{"formula": "potassium metatantalate", "sg": "Pm-3m", "measured": "bulk modulus 230 GPa", "xc": "PBEsol", "bulk modulus B [GPa]": 202}
{"formula": "VNi3", "sg": "P6_3/mmc", "xc": "PBEsol", "bulk modulus B [GPa]": 242}
{"formula": "SrTlO2Br", "sg": "P2_1/m", "xc": "PBEsol", "bulk modulus B [GPa]": 39}
{"formula": "In3Al3As2Sb4", "sg": "Cm", "xc": "MACE-MPA-0 (machine-learned potential)", "bulk modulus B [GPa]": 46}
{"formula": "Ga3BNP3", "sg": "Cm", "xc": "r2SCAN", "bulk modulus B [GPa]": 121}
{"formula": "Ba2AuO2Cl", "sg": "R-3m", "xc": "HSE06", "bulk modulus B [GPa]": 44}
{"formula": "Hf2Zr2CoRuSi4", "sg": "Cm", "xc": "MACE-MPA-0 (machine-learned potential)", "bulk modulus B [GPa]": 158}
{"formula": "CsHgTlCl6", "sg": "P312", "xc": "PBEsol", "bulk modulus B [GPa]": 15}
{"formula": "V12GaCoRh2", "sg": "Fm-3", "xc": "MACE-MPA-0 (machine-learned potential)", "bulk modulus B [GPa]": 168}
{"formula": "Cd4TeS2Se", "sg": "Cm", "xc": "PET-OMat-S (machine-learned potential)", "bulk modulus B [GPa]": 45}
{"formula": "Pt4Ag5", "sg": "I4/mmm", "xc": "EAM (force field)", "bulk modulus B [GPa]": 152}
{"formula": "VRhNiZn", "sg": "P4mm", "xc": "PET-OMat-S (machine-learned potential)", "bulk modulus B [GPa]": 169}
{"formula": "Ca8Mg2Rh", "sg": "C2/m", "xc": "PET-MAD-S 1.6 (machine-learned potential)", "bulk modulus B [GPa]": 25}
{"formula": "Hf6SnC", "sg": "R-3", "xc": "PBEsol", "bulk modulus B [GPa]": 127}
{"formula": "Hf2MnRh", "sg": "P4/mmm", "xc": "PET-OMat-S (machine-learned potential)", "bulk modulus B [GPa]": 173}
{"formula": "Ti2CoIrAs2", "sg": "P-4m2", "xc": "r2SCAN", "bulk modulus B [GPa]": 180}